r2SCAN predicts that Sc4GeAs3 in Pm-3m has a volume of 20.6 Å³ per atom.

r2SCAN predicts that rhombohedral Na2Li5Sn4 in R-3m has a permittivity at 633 nm (ε1) of 4.9 and a permittivity at 633 nm (ε2) of 12.

r2SCAN gives monoclinic Sc3PdGe3 in C2/m a field gradient Vzz (Pd) of 4.54 ×10²¹ V/m², a field gradient's asymmetry (Pd) of 0.32, a quadrupole coupling size (Pd) of 72.4 MHz and a highest NQR line (Pd) of 21.3 MHz.

r²SCAN+U predicts that cubic CsUO3 in Pm-3m has a nearest neighbours (U–O) of 2.20 Å and a nearest neighbours (Cs–O) of 3.10 Å.